{"compound": "Fe3Nb3Re", "space_group": "P6/mmm", "method": "r2SCAN", "magnetic moment [μ_B/atom]": 0.00}